First-principles data

Compound	System	Functional	Remark	Zero-field P$_z$ of the mid-film structure (cubic fluorite reference) [μC cm⁻²]	D-field in the middle of the film [μC cm⁻²]	Through-thickness strain in the middle of the film relative to bulk strained to the same in-plane lattice [%]	Average out-of-plane polar displacement of cations relative to anions in the bulk [Å]
orthorhombic (Pca2_1) Hf$_{0.5}$Zr$_{0.5}$O$_2$(001) ferroelectric capacitor with Cu(110) electrodes at zero bias	8 cation planes thick, ordered alloy, fcc Cu strained to fit the film, abrupt single-domain model, polarization counted from cubic fluorite	r2SCAN+rVV10	not checked against measurements	58.9	59.3	-0.3	0.29
orthorhombic (Pca2_1) Hf$_{0.5}$Zr$_{0.5}$O$_2$(001) ferroelectric capacitor with Mo(110) electrodes at zero bias	8 cation planes thick, ordered alloy, bcc Mo strained to fit the film, abrupt single-domain model, polarization counted from cubic fluorite, with 1/2 F added for each outermost cation at its top interface, polarized away from the top interface	r2SCAN+rVV10	not checked against measurements	56.7	56.9	-0.1	0.29